Relaxed structures from a DFT study of interstitial F at the Ga core of the 90° Shockley partial in GaAs (F-43m)

They can include metastable forms and reference structures, such as a clean host or a free molecule. Learned potentials proposed many of the starting structures, and made any amorphous part.

The defect in the dipole's cell (As288FGa288, charge +2, net moment 1 μB), relaxed in r2SCAN:
577
Lattice="19.6274 -19.6999 0.0151 21.968 19.6999 -0.0305 0 0 16.0337" pbc="T T T"
Ga 17.995 -12.705 0.008
Ga 24.895 -12.671 0.006
As 10.98 -10.254 0.016
As 17.966 -10.246 0.007
As 24.876 -10.232 0.003
Ga 20.285 -9.43 0.006
As 20.323 -6.973 0.008
As 27.201 -6.994 0.001
Ga 22.641 -6.151 0.005
Ga 29.504 -6.203 0.02
Ga 8.592 -6.133 0.008
Ga 15.703 -6.142 0.006
As 15.832 -3.684 0.007
As 22.765 -3.692 0.005
As 29.561 -3.746 0.013
Ga 3.798 -2.877 0.003
Ga 18.195 -2.868 0.01
Ga 25.085 -2.864 -0.004
As 18.535 -0.424 0.027
Ga 1.075 0.422 0.01
Ga 20.86 0.425 -0.001
Ga 7.912 0.462 -0.005
As 35.442 2.826 0
As 21.149 2.872 0.004
As 14.378 3.008 0.007
Ga 23.481 3.708 -0.002
Ga 37.751 3.714 -0.017
Ga 16.664 3.758 0.009
As 30.602 6.103 0.028
As 16.719 6.19 0.011
As 23.586 6.162 0
Ga 19.014 6.994 0.001
Ga 25.915 6.973 0.002
Ga 32.938 6.955 -0.005
As 12.137 9.419 -0.009
As 19.026 9.439 0.004
As 25.948 9.434 -0.004
Ga 14.435 10.21 0.03
Ga 21.323 10.263 -0.007
Ga 28.272 10.253 0.006
As 21.278 12.718 -0.012
As 28.244 12.72 -0.013
Ga 16.688 13.465 -0.009
Ga 23.579 13.537 -0.017
Ga 18.844 16.799 -0.024
As 3.415 -0.424 0.066
Ga 30.588 3.617 0.083
As 14.404 12.646 0.07
Ga 31.87 -3.018 0.215
Ga 13.908 0.629 0.287
As 32.427 -0.628 0.721
Ga 11.656 0.634 1.331
As 34.719 -0.618 1.736
As 12.238 -3.571 1.877
As 28.792 -0.478 1.948
Ga 24.335 0.425 1.936
As 10.989 2.948 1.91
As 16.977 -16.814 2.007
Ga 19.278 -15.979 2.009
As 19.165 -13.529 2.009
As 26.049 -13.503 1.99
Ga 14.467 -12.744 2.013
Ga 21.467 -12.707 2.007
As 14.465 -10.261 2.009
As 21.437 -10.255 2.007
As 28.307 -10.253 1.994
Ga 30.618 -9.504 2.006
Ga 9.816 -9.4 2.024
Ga 16.798 -9.432 2.014
Ga 23.738 -9.429 2.009
As 30.605 -7.08 2.011
As 16.84 -6.964 2.022
As 23.768 -6.98 2.008
As 9.827 -6.905 2.008
Ga 19.178 -6.153 2.015
Ga 26.074 -6.177 2.003
Ga 12.176 -6.062 1.954
As 5.019 -3.676 2.014
As 19.308 -3.693 2.023
As 26.167 -3.721 2
Ga 35.102 -3.037 2.006
Ga 21.647 -2.858 2.006
Ga 28.47 -2.935 2.014
Ga 7.339 -2.817 2.039
Ga 14.685 -2.817 1.992
As 21.979 -0.411 1.992
Ga 4.624 0.436 2.033
Ga 39.261 0.434 1.966
As 4.24 2.88 1.989
As 17.724 2.873 2.016
As 24.642 2.871 1.99
Ga 34.151 3.574 2.004
Ga 20.032 3.702 2.011
Ga 27.014 3.668 1.998
Ga 6.491 3.76 1.953
Ga 13.233 3.844 1.976
As 27.09 6.137 2
As 34.099 6.074 1.991
As 20.132 6.155 2.007
As 13.28 6.254 2.009
Ga 29.437 6.939 2.038
Ga 8.704 7.022 1.954
Ga 15.588 6.994 2.015
Ga 22.441 6.987 2.004
As 15.586 9.426 2.029
As 22.473 9.444 2
As 29.462 9.427 2.01
Ga 17.876 10.244 2.009
Ga 24.787 10.267 1.998
As 17.832 12.689 2.007
As 24.758 12.729 1.99
Ga 20.116 13.523 1.994
Ga 27.075 13.558 1.993
As 20.002 15.977 1.979
Ga 22.279 16.815 1.973
As 21.95 19.272 1.977
Ga 32.89 -6.302 2.117
As 7.029 -0.351 2.122
As 15.184 -0.4 2.092
Ga 17.492 0.421 2.054
As 31.708 2.77 2.136
As 32.851 -3.872 2.24
Ga 31.035 0.395 2.453
As 11.671 -0.358 3.666
Ga 11.146 -2.776 3.927
As 38.06 -0.432 3.901
Ga 27.65 0.403 3.903
Ga 35.679 0.416 3.872
Ga 9.889 3.828 3.927
As 20.438 -16.819 4.009
Ga 22.724 -15.981 4.008
As 15.671 -13.54 4.011
As 22.615 -13.536 4.009
Ga 17.992 -12.714 4.01
Ga 24.905 -12.714 4.005
As 10.98 -10.265 4.022
As 17.969 -10.257 4.012
As 24.865 -10.272 4.008
Ga 27.159 -9.474 4.003
Ga 13.302 -9.393 4.006
Ga 20.287 -9.438 4.01
As 20.328 -6.982 4.012
As 27.158 -7.044 4.009
As 13.324 -6.902 3.989
Ga 29.467 -6.334 4.014
Ga 22.641 -6.153 4.009
Ga 15.681 -6.114 4.024
Ga 8.665 -6.034 4.018
As 29.459 -3.921 4.003
As 36.233 -3.77 4.029
As 22.763 -3.699 4.006
As 15.78 -3.646 4.038
As 8.681 -3.521 4.012
Ga 3.782 -2.884 4.006
Ga 18.166 -2.85 4.023
Ga 25.078 -2.879 4.001
As 3.45 -0.425 3.99
As 25.353 -0.426 3.975
Ga 1.121 0.429 3.98
Ga 20.879 0.423 4.026
As 28.152 2.826 4.024
As 14.288 2.886 3.969
As 21.162 2.872 4.009
As 35.411 2.858 3.991
As 7.607 3.01 3.983
Ga 16.596 3.693 4.013
Ga 23.495 3.703 3.998
Ga 37.746 3.703 3.972
As 16.686 6.145 4.019
As 9.854 6.248 3.951
As 23.599 6.163 4.002
Ga 32.939 6.941 4.005
Ga 12.147 7.029 4.011
Ga 18.989 6.965 4.01
Ga 25.929 6.983 4.001
As 19.014 9.415 4.009
As 12.132 9.451 4.015
As 25.968 9.453 3.998
Ga 14.443 10.198 4.041
Ga 21.311 10.25 4.004
Ga 28.298 10.288 4.006
As 21.271 12.706 3.997
As 28.299 12.775 3.992
Ga 16.687 13.481 4.018
Ga 23.571 13.529 3.991
As 23.454 15.986 3.978
Ga 18.845 16.817 3.975
As 18.525 -0.407 4.084
Ga 14.026 0.428 4.077
Ga 30.571 3.609 4.131
As 30.597 6.095 4.07
As 14.421 12.625 4.08
Ga 31.667 -3.045 4.244
Ga 8.018 0.619 4.188
As 31.153 -0.641 4.771
Ga 10.402 0.631 5.488
As 28.852 -0.625 5.763
As 34.773 -0.482 5.923
Ga 39.228 0.422 5.91
As 10.948 2.968 5.931
As 21.951 19.28 5.932
As 16.953 -16.822 6.007
Ga 19.262 -15.989 6.008
As 19.154 -13.536 6.015
As 26.049 -13.5 6.018
Ga 14.504 -12.702 6.016
Ga 21.459 -12.715 6.013
As 21.428 -10.263 6.017
As 28.31 -10.256 6.007
As 14.483 -10.234 6.006
Ga 30.612 -9.48 6.036
Ga 9.816 -9.405 6.026
Ga 16.814 -9.424 6.014
Ga 23.729 -9.44 6.009
As 30.603 -7.053 6.042
As 16.855 -6.965 6.012
As 23.754 -6.993 6.015
As 9.825 -6.911 6.023
Ga 19.189 -6.153 6.015
Ga 26.06 -6.206 6.016
Ga 12.17 -6.061 6.01
As 26.128 -3.76 6.015
As 4.998 -3.703 6.004
As 19.32 -3.698 6.012
As 12.222 -3.566 6.007
Ga 28.426 -3.029 5.988
Ga 7.313 -2.85 5.998
Ga 21.657 -2.864 6.012
Ga 35.076 -2.945 6.016
As 6.812 -0.414 6.048
As 21.997 -0.419 6.017
Ga 4.494 0.441 6
Ga 24.315 0.437 5.998
As 4.237 2.891 5.997
As 17.704 2.867 6.019
As 24.626 2.881 6.01
Ga 13.264 3.735 5.991
Ga 20.025 3.691 6.009
Ga 26.981 3.696 6.001
Ga 34.232 3.69 6.035
Ga 6.5 3.764 6.019
As 20.128 6.149 6.013
As 13.262 6.176 6.002
As 27.08 6.156 6.012
As 34.153 6.152 6.008
Ga 8.71 7.012 5.972
Ga 15.566 6.967 6.025
Ga 22.44 6.976 6.006
Ga 29.422 6.966 6.046
As 15.577 9.405 6.043
As 22.471 9.434 6.006
As 29.456 9.444 6.018
Ga 17.872 10.222 6.013
Ga 24.786 10.253 6.002
As 17.837 12.666 6.01
As 24.75 12.715 5.994
Ga 20.114 13.526 5.999
Ga 27.066 13.536 5.991
As 19.999 15.984 5.983
Ga 22.279 16.821 5.978
Ga 32.898 -6.291 6.094
Ga 14.64 -2.783 6.059
Ga 17.332 0.425 6.075
As 32.865 -3.858 6.173
As 14.924 -0.332 6.205
As 31.908 2.822 6.15
Ga 32.548 0.441 6.459
As 10.172 -0.404 7.744
Ga 10.818 -2.81 7.925
As 25.509 -0.423 7.941
Ga 27.902 0.416 7.898
Ga 35.925 0.391 7.876
As 20.421 -16.821 8.01
Ga 22.706 -15.983 8.01
As 15.676 -13.53 8.023
As 22.616 -13.532 8.015
Ga 17.995 -12.706 8.024
Ga 24.896 -12.671 8.006
As 10.98 -10.254 8.035
As 17.967 -10.247 8.024
As 24.876 -10.233 8.014
Ga 13.312 -9.418 8.014
Ga 20.285 -9.431 8.022
Ga 27.183 -9.441 8.013
As 20.323 -6.973 8.025
As 27.201 -6.995 8.022
As 13.354 -6.942 7.992
Ga 22.641 -6.151 8.021
Ga 29.504 -6.202 8.039
Ga 8.592 -6.14 8.028
Ga 15.704 -6.142 8.018
As 36.225 -3.795 8.002
As 8.501 -3.677 8.023
As 15.834 -3.685 8.011
As 22.765 -3.692 8.021
As 29.561 -3.746 8.031
Ga 3.797 -2.884 8.015
Ga 18.198 -2.868 8.019
Ga 25.085 -2.864 8.013
As 3.412 -0.43 8.004
As 18.553 -0.425 8.01
As 38.221 -0.437 7.954
Ga 1.072 0.421 7.989
Ga 20.872 0.425 7.998
As 35.442 2.826 8.016
As 7.63 2.905 8.006
As 21.151 2.872 8.016
As 28.188 2.855 7.983
As 14.375 2.999 8.022
Ga 23.482 3.708 8.011
Ga 37.751 3.713 7.998
Ga 9.873 3.799 7.955
Ga 16.66 3.757 8.024
As 30.602 6.103 8.045
As 9.844 6.22 7.975
As 16.716 6.189 8.029
As 23.587 6.162 8.015
Ga 12.146 6.989 8.005
Ga 19.012 6.993 8.018
Ga 25.916 6.972 8.017
Ga 32.938 6.955 8.014
As 12.135 9.415 8.01
As 19.024 9.438 8.021
As 25.947 9.433 8.013
Ga 14.433 10.208 8.047
Ga 28.272 10.25 8.023
Ga 21.322 10.262 8.01
As 21.276 12.716 8.004
As 28.242 12.716 8.006
Ga 16.687 13.464 8.007
Ga 23.577 13.535 7.999
As 23.462 15.991 7.986
Ga 18.844 16.798 7.991
Ga 7.89 0.445 8.05
Ga 30.587 3.617 8.101
As 14.403 12.645 8.087
Ga 31.87 -3.018 8.233
Ga 13.909 0.618 8.298
As 32.427 -0.628 8.74
Ga 11.677 0.619 9.37
As 34.721 -0.619 9.753
As 12.249 -3.572 9.875
As 10.999 2.931 9.913
As 16.977 -16.816 10.02
Ga 19.277 -15.981 10.022
As 19.165 -13.53 10.023
As 26.033 -13.488 10
Ga 14.468 -12.744 10.029
Ga 21.467 -12.708 10.02
As 14.465 -10.26 10.025
As 21.436 -10.256 10.023
As 28.307 -10.265 10.016
Ga 30.615 -9.508 10.024
Ga 9.816 -9.398 10.043
Ga 16.799 -9.431 10.03
Ga 23.736 -9.43 10.022
As 30.604 -7.083 10.028
As 16.84 -6.962 10.037
As 23.767 -6.98 10.024
As 9.828 -6.902 10.028
Ga 19.177 -6.151 10.031
Ga 26.073 -6.175 10.021
Ga 12.179 -6.061 9.964
As 4.997 -3.697 10.035
As 19.307 -3.69 10.037
As 26.166 -3.719 10.018
Ga 35.103 -3.038 10.023
Ga 21.646 -2.857 10.021
Ga 28.469 -2.934 10.032
Ga 14.703 -2.813 10
As 28.79 -0.477 9.967
As 21.976 -0.41 10.004
Ga 4.505 0.421 10.006
Ga 17.548 0.422 10.042
Ga 24.332 0.426 9.951
Ga 39.268 0.432 9.973
As 4.21 2.877 10.001
As 17.735 2.876 10.027
As 24.642 2.872 10.006
Ga 34.153 3.573 10.022
Ga 20.038 3.704 10.024
Ga 27.014 3.668 10.014
Ga 6.451 3.783 9.959
Ga 13.242 3.832 9.999
As 27.091 6.137 10.016
As 34.1 6.074 10.008
As 13.279 6.244 10.028
As 20.136 6.156 10.022
Ga 8.701 7.005 9.979
Ga 15.586 6.992 10.034
Ga 22.443 6.986 10.02
As 15.584 9.423 10.046
As 22.471 9.442 10.017
As 29.463 9.428 10.027
Ga 17.875 10.242 10.026
Ga 24.784 10.26 10.015
As 17.83 12.688 10.023
As 24.749 12.72 10.008
Ga 20.114 13.523 10.01
Ga 27.064 13.543 10.012
As 20 15.976 9.995
Ga 22.277 16.815 9.988
As 21.96 19.274 9.976
Ga 32.889 -6.304 10.134
Ga 7.316 -2.853 10.063
As 6.844 -0.407 10.056
As 15.267 -0.406 10.056
Ga 29.437 6.939 10.055
As 31.709 2.77 10.153
As 32.852 -3.874 10.257
Ga 31.033 0.395 10.471
As 11.916 -0.405 11.686
Ga 11.207 -2.772 11.943
As 38.073 -0.431 11.919
Ga 27.646 0.404 11.921
Ga 35.688 0.415 11.889
Ga 9.883 3.746 11.927
As 20.424 -16.823 12.027
Ga 22.706 -15.984 12.028
As 15.673 -13.541 12.028
As 22.608 -13.538 12.027
Ga 17.994 -12.714 12.027
Ga 24.893 -12.708 12.021
As 10.982 -10.265 12.04
As 17.969 -10.256 12.029
As 24.861 -10.268 12.025
Ga 27.158 -9.477 12.019
Ga 13.304 -9.392 12.021
Ga 20.287 -9.437 12.028
As 20.325 -6.98 12.029
As 27.157 -7.046 12.026
As 13.325 -6.9 12.003
Ga 29.466 -6.335 12.031
Ga 22.639 -6.153 12.026
Ga 15.682 -6.111 12.04
Ga 8.667 -6.014 12.035
As 29.458 -3.921 12.019
As 36.232 -3.771 12.046
As 22.759 -3.698 12.024
As 8.7 -3.492 12.029
Ga 3.766 -2.888 12.027
Ga 25.075 -2.877 12.018
Ga 18.17 -2.846 12.039
As 3.411 -0.429 12.017
As 25.346 -0.424 11.994
Ga 1.097 0.423 12.002
Ga 20.885 0.423 12.044
As 28.151 2.826 12.042
As 14.315 2.877 11.985
As 21.164 2.873 12.025
As 35.414 2.857 12.008
As 7.547 3.062 12.001
Ga 16.609 3.697 12.027
Ga 23.496 3.703 12.015
Ga 37.75 3.702 11.989
As 16.694 6.147 12.034
As 9.841 6.189 11.971
As 23.601 6.164 12.018
Ga 32.94 6.941 12.022
Ga 12.131 7.009 12.025
Ga 18.995 6.967 12.026
Ga 25.93 6.984 12.018
As 12.124 9.435 12.03
As 19.015 9.416 12.025
As 25.97 9.454 12.015
Ga 21.311 10.249 12.021
Ga 28.3 10.292 12.023
As 21.267 12.704 12.015
As 28.302 12.779 12.01
Ga 16.685 13.479 12.035
Ga 23.566 13.525 12.009
As 23.443 15.98 11.997
Ga 18.846 16.817 11.992
As 15.785 -3.642 12.053
As 18.535 -0.404 12.1
Ga 14.191 0.401 12.062
Ga 7.469 0.667 12.122
Ga 30.57 3.609 12.148
As 30.597 6.095 12.087
Ga 14.436 10.19 12.058
As 14.419 12.618 12.097
Ga 31.667 -3.046 12.26
F 9.273 0.303 12.48
As 31.152 -0.642 12.788
Ga 10.851 0.596 13.604
As 28.85 -0.625 13.78
As 34.776 -0.482 13.938
Ga 39.234 0.421 13.937
As 16.953 -16.823 14.028
Ga 19.26 -15.99 14.031
As 19.154 -13.537 14.035
As 26.034 -13.481 14.042
Ga 14.506 -12.701 14.033
Ga 21.459 -12.716 14.034
As 21.427 -10.263 14.035
As 28.31 -10.264 14.02
As 14.483 -10.232 14.023
Ga 30.61 -9.483 14.049
Ga 9.816 -9.401 14.041
Ga 16.814 -9.422 14.032
Ga 23.728 -9.441 14.03
As 16.853 -6.961 14.03
As 23.753 -6.993 14.033
As 9.826 -6.906 14.037
Ga 26.058 -6.205 14.031
Ga 12.175 -6.069 14.029
Ga 19.187 -6.15 14.033
As 26.126 -3.759 14.03
As 4.991 -3.708 14.02
As 19.317 -3.694 14.033
As 12.241 -3.578 14.033
Ga 28.425 -3.029 14.004
Ga 21.655 -2.863 14.031
Ga 35.076 -2.945 14.033
Ga 7.302 -2.845 14.003
As 21.987 -0.416 14.044
Ga 24.308 0.438 14.02
As 4.213 2.883 14.022
As 17.712 2.87 14.038
As 24.624 2.881 14.029
As 10.979 2.989 13.956
Ga 20.03 3.693 14.027
Ga 26.98 3.696 14.019
Ga 6.459 3.792 14.045
Ga 13.288 3.751 13.999
As 20.131 6.15 14.03
As 13.274 6.185 14.014
As 27.079 6.157 14.03
As 34.154 6.152 14.024
Ga 8.707 7 13.982
Ga 15.575 6.973 14.038
Ga 22.442 6.976 14.023
As 22.471 9.434 14.023
As 29.456 9.445 14.036
Ga 17.875 10.225 14.03
Ga 24.785 10.251 14.019
As 17.838 12.668 14.027
As 24.747 12.712 14.011
Ga 20.114 13.527 14.016
Ga 27.061 13.533 14.007
As 19.998 15.985 14.002
Ga 22.277 16.822 14
As 21.957 19.282 13.971
As 30.602 -7.055 14.057
Ga 32.898 -6.292 14.11
Ga 14.656 -2.782 14.081
As 6.697 -0.424 14.12
Ga 4.411 0.42 14.068
Ga 17.36 0.427 14.108
Ga 34.233 3.69 14.051
Ga 29.422 6.967 14.063
As 15.58 9.409 14.059
As 32.865 -3.859 14.189
As 14.968 -0.333 14.24
As 31.909 2.823 14.166
Ga 32.55 0.441 14.473
As 10.201 -0.422 15.735
Ga 10.832 -2.827 15.946
Ga 27.902 0.416 15.915
Ga 35.924 0.391 15.895
As 20.422 -16.821 16.038
Ga 22.708 -15.984 16.039
As 15.676 -13.529 16.041
As 22.616 -13.532 16.039
Ga 13.312 -9.419 16.033
Ga 27.182 -9.44 16.024
As 13.353 -6.943 16.015
As 36.225 -3.795 16.02
As 8.504 -3.668 16.033
As 25.509 -0.423 15.958
As 38.22 -0.437 15.976
As 7.636 2.916 15.998
As 28.188 2.855 16
Ga 9.879 3.805 15.979
As 9.849 6.226 15.987
Ga 12.152 6.994 16.017
As 23.465 15.993 16.003
